At the HSE06 level, near-interface N_O in an a-Al2O3/a-InGaZnO4 stack (0.2 Å into the amorphous InGaZnO4 from interface 1) (remark: one site in one model; one charge is only metastable; includes a wider rearrangement of the stack; an unsure charge correction; its depth differs with its charge; this method missed its lab check) shows a transition level above valence band of amorphous InGaZnO4 (+6/+5) of -1.01 eV.
At the r2SCAN level, near-interface Zn_Si in an a-SiO2/a-InGaZnO4 stack (5.3 Å into the amorphous SiO2 from interface 1, at a site bonded to 4 O) (remark: one site in one model; a metastable level in HSE06; involves a charge at which the stack's own anions bond to each other; the same calculation in HSE06 missed its lab check) shows a transition level above valence band of amorphous InGaZnO4 (0/-1) of 1.15 eV.